Computed values

A metal with a share of the trapped electrons at an O vacancy (charge 0) in amorphous In-Ga-Zn oxide (In:Ga:Zn = 2:1:1) was studied in r2SCAN (remark: such values missed their lab check, which had only other elements; a learned potential made the glass; some sites may ionize in a larger cell; some sites include a lasting rearrangement of the glass), where its mean absolute nuclear quadrupole coupling constant C_Q of indium-115 across 35 sites where that atom is indium equals 237 MHz, its unsigned quadrupolar coupling C_Q of the ¹¹⁵In nucleus, lowest value among 35 sites where the species is In equals 129 MHz, its unsigned quadrupolar coupling C_Q of the ¹¹⁵In nucleus, greatest value among 35 sites where the species is In equals 405 MHz, its 1σ dispersion in the magnitude of C_Q (e²qQ/h) for ¹¹⁵In over 35 indium sites equals 76 MHz and its ¹¹⁵In NMR quadrupolar coupling magnitude abs(C_Q), averaged over the 20 sites with 4 In–O bonds each equals 237 MHz.

Within r2SCAN, Na migration by the vacancy mechanism in VN in P-6m2 (on V's site, paired with a vacancy of V) (remark: not checked against measurements; a structure wasn't relaxed in its final electronic state; activation energies built on it missed their lab check) is found to have an in-plane migration barrier, (001) plane of 2.49 eV, an upper bound on the barrier to 3D long-range migration, Em of 2.96 eV and an energy of the highest solute–vacancy exchange transition state above the lowest-energy solute–vacancy pair of 0.53 eV.

Within r2SCAN-D4/SMD//B3LYP-D4, the aqueous reaction of H₃PO₄ with HfF₃-NH₂ (a model cluster for the oxidised surface of hafnium nitride) that breaks the Hf–N bond (with 3 extra explicit water molecules and 1 M etchant, route where the new group first attaches to the metal) (remark: this method missed its lab check; includes the metal's uptake of water; the metal may hold too few waters) is found to have a reactant-complex free energy at 25 °C, referenced to the free reactants of -162.6 kJ mol⁻¹, a Gibbs energy of activation Δ‡G for TS1 measured from the isolated reactants (formation of the Hf-O bond, 25 °C) of -136.3 kJ mol⁻¹, an intermediate free energy referenced to the free reactants (bond not yet broken, entering group other than water bonded to the metal, 25 °C) of -191.7 kJ mol⁻¹, a Gibbs free energy change ΔG on going from the separated reactants to the second TS (Hf–N scission) at 25 °C of -142.2 kJ mol⁻¹ and a free energy of the product complex with respect to the isolated reactants at 25 °C of -214.9 kJ mol⁻¹.

A barium substitutional on zinc in orthorhombic ordered Mg₀.₅Zn₀.₅O in Pmc2₁ (alloy with an ordered atomic arrangement) was studied in DD-RSH-CAM, where its nearest-neighbour distance dNN of Ba (neighbour: O), charge +1 equals 2.37 Å, its Δr(Ba) from the lattice site, q = +1 equals 0.16 Å, its nearest-neighbour distance dNN of Ba (neighbour: O), charge 0 equals 2.41 Å and its Δr(Ba) from the lattice site, q = 0 equals 0.04 Å.

Within RPBE//rev-vdW-DF2, the reaction Si2H6* → 2 SiH3* on Ru/Si-terminated CsCl-type RuSi(110) precovered with 14.4 Si per nm² (0.97 nm² cell) (remark: not checked against measurements; the surface itself rearranges) is found to have a ΔrE for separately adsorbed species of -0.74 eV.

Within rev-vdW-DF2, the dissociation of Si(CH₃)₃(OC(CH₃)(CHC(CH₃)(O)))* into Si(CH₃)₂(OC(CH₃)(CHC(CH₃)(O)))* and CH₃* on Co(0001) (remark: DFT didn't follow the whole path) is found to have a breaking Si-C bond distance at the TS of 2.05 Å, a ν‡ (magnitude of the imaginary frequency, fixed slab) of 168 cm⁻¹, a net Bader charge of the adsorbate at the transition state of -0.84 e and an E_ZPE(TS) − E_ZPE(IS) of -0.06 eV.

the cleavage of CH₃CH₂C* into CH₃CHC* and H* on the Al/Cu-terminated (101) surface of θ-phase CuAl₂ was studied in optB88-vdW//rev-vdW-DF2 (remark: not checked against measurements), where its ΔrE for separately adsorbed species equals -0.01 eV.

A defect pair of an yttrium substitutional on aluminum and an yttrium substitutional on aluminum in aluminium nitride (charge -1, spin 1/2, about Cs symmetry, nucleus: Al with 4 N at 1.82 to 1.91 Å, 3.13 Å from the atom with the most spin, mean of 2 alike) was studied in r2SCAN on HSE06 geometries (remark: the isotropic part lacks core polarization), where its isotropic component of the aluminum-27 hyperfine interaction equals 23.1 MHz and its ²⁷Al anisotropic hyperfine constant b (A∥ = a + 2b) equals 0.92 MHz.

Within TASK, Pt_Si near the Si₄O₅N₂/Si(001) interface (3.4 Å deep in Si, measured from interface 1) (remark: one site in one model) is found to have a thermodynamic transition level ε(0/-1) relative to the Si valence band maximum of 0.64 eV.

a free-standing (100) film of 6 cation layers cut from β (C2/m) Ga2O3 (indexed on a 12.2 × 3.0 × 5.8 Å cell, 2×1 cell, bare, doped with 1 In for Ga per 35 Å² cell, dopants in the middle layers) was studied in r2SCAN+rVV10 (remark: not checked against measurements), where its solution energy (taking up bixbyite In2O3 and giving off β-Ga2O3) equals 0.361 eV per In and its absolute change in vacuum-level offset upon doping equals 0.15 eV.

Within PBE0-D3(BJ)/SMD//B3LYP-D4, the aqueous-phase oxidation of the silicon–germanium bond in SiH₂(OH)-GeH₃ (a model cluster for SiGe) using H₂O₂ as the oxidant along with HF (stepwise oxidation by 1 molar preassociated etchant with 3 added explicit waters) (remark: this method missed its lab check) is found to have a reactant-complex free energy at 25 °C, referenced to the free reactants of 11.6 kJ mol⁻¹, a Gibbs activation energy ΔG‡ of TS1 measured from the separate reactants (5 H transfers with formation of the Si-O bond, 25 °C) of 55.9 kJ mol⁻¹, a free energy ΔG of the reaction intermediate referenced to infinitely separated reactants (adduct, 25 °C) of 32.4 kJ mol⁻¹, a Gibbs energy of the second transition state relative to the separated reactants, Ge-O forms, Si-Ge breaks, O-O breaks and 3 H transfers, 25 °C of 77.6 kJ mol⁻¹ and a free energy of the product complex with respect to the isolated reactants at 25 °C of -436.6 kJ mol⁻¹.

Within r2SCAN on HSE06 geometries, a defect pair of a niobium substitutional on zirconium and a silicon substitutional on zirconium in monoclinic zirconium(IV) oxide in P2₁/c (charge -1, spin 1, about C1 symmetry, nucleus: Zr with 7 O at 2.07 to 2.26 Å, 3.45 Å from the atom with the most spin) (remark: hardly checked against measurements for such a metal; the isotropic part is numerically unsure by about 3 MHz; the isotropic part lacks core polarization; in a test radical the isotropic part was over 25% off the all-electron value) is found to have an isotropic ⁹¹Zr HFCC of -3.23 MHz.

Within HSE06 on r2SCAN geometries, an O atom (bonded to 2 In and 2 Ga; 2.91 Å from the defect) at interstitial H (charge +1; as a hydroxyl; nearest metals In at 2.5 Å, In at 2.6 Å, In at 2.8 Å, Ga at 2.9 Å and In at 3.0 Å) in amorphous In-Ga oxide (In:Ga = 2:1) (remark: such values missed their lab check; a learned potential made the glass; includes a lasting rearrangement of the glass) is found to have a ¹⁷O C_Q of 2.17 MHz.

An O atom (bonded to 3 In and 1 Zn at 2.12 to 2.25 Å) in a-InGaZnO (In:Ga:Zn = 2:1:3) (quenched sample no. 6, free of defects) was studied in LAK on r2SCAN geometries (remark: such values missed their lab check; a learned potential made the glass), where its ¹⁷O C_Q equals -2.14 MHz.

One HF molecule in GeSe₂ in non-crystalline form (static, min.-energy site, 1 cell, d(center–nearest atom) = 2.86 Å in pristine glass, min. contact d(H···Se) = 2.14 Å) was studied in r2SCAN+rVV10 (remark: a learned potential made the glass), where its rigid-host harmonic ω_max of the guest equals 3080 cm⁻¹, its harmonic vibrational frequency of the guest's 2nd highest mode with the glass atoms frozen equals 710 cm⁻¹, its rigid-host harmonic frequency ω of guest mode 3 (in descending order of frequency) equals 640 cm⁻¹, its 4th highest harmonic frequency from the guest-only partial Hessian equals 210 cm⁻¹, its 5th highest harmonic frequency from the guest-only partial Hessian equals 130 cm⁻¹ and its 6th highest harmonic frequency from the guest-only partial Hessian equals 70 cm⁻¹.

hexagonal 2H-MoTe₂ (P63/mmc) with Te sites 1% occupied by P (2.6×10²⁰ dopants/cm³) (layered bulk, periodic dopants (q = 0), undoped r2SCAN+rVV10 cell, w/o SOC) was studied in TASK on r2SCAN+rVV10 geometries (remark: not checked against measurements; the valence band edge is ill-defined), where its calculated average minority-spin in-gap impurity band energy relative to the VBM equals 0.28 eV, its calculated offset from the valence band maximum to the lower edge of the minority-spin in-gap dopant band equals 0.27 eV, its calculated energy above Ev of the top of the minority-spin impurity band in the band gap equals 0.29 eV, its minority-spin in-gap impurity band filling equals 1 %, its P contribution to the minority-spin impurity band in the band gap equals 16 % and its combined contribution of the sites adjacent to the P dopant to the spin-minority defect band in the gap equals 21 %.